Computed values

Li3GeS2 (10-13) surface (P-3m1) by r²SCAN → specific surface energy 0.55 J m⁻²
Ni4GaAl2 (107) surface (I4/mmm), spin polarization neglected by r²SCAN → specific surface energy 1.78 J m⁻²
Tm2Ge2O7 (Fd-3m), (331) surface by r²SCAN (remark: may be polar) → specific surface energy 1.69 J m⁻²
SnNb2SbO7F (P21), (010) surface by r²SCAN → specific surface energy 0.53 J m⁻²
Lu3RhO6 (012) surface (P21/c) by r2SCAN+rVV10 (remark: may be polar) → specific surface energy 1.98 J m⁻²
Hf3Ta3Bi2 (01-12) surface (R32) by r²SCAN → specific surface energy 1.37 J m⁻²
Cs5Ge2TeS6 (11-2) surface (C2/m) by r²SCAN → specific surface energy 0.10 J m⁻²
(NH4)2KSiF7 (011) surface (P212121) by r²SCAN → specific surface energy 0.26 J m⁻²